1. K3SbSe4 (I-43m, no. 217): r2SCAN+rVV10 bulk modulus 18 GPa
2. LiIn2PSe2 (I-4m2, no. 119): r2SCAN+rVV10 bulk modulus 45 GPa
3. Pt3Be2 (P-3m1, no. 164): DFT-r2SCAN bulk modulus 215 GPa
4. Mg2OSe (I-42d, no. 122): DFT-r2SCAN bulk modulus 78 GPa
5. Ni(ClO4)2 (R-3): r2SCAN+U bulk modulus 13 GPa
6. HfBi2 (Pnnm, no. 58): DFT-r2SCAN bulk modulus 76 GPa
7. RbDyZnTe3 (Cmcm, no. 63): DFT-r2SCAN bulk modulus 21 GPa
8. Ca2Pt3O8 (R-3m, no. 166): r2SCAN+rVV10 bulk modulus 137 GPa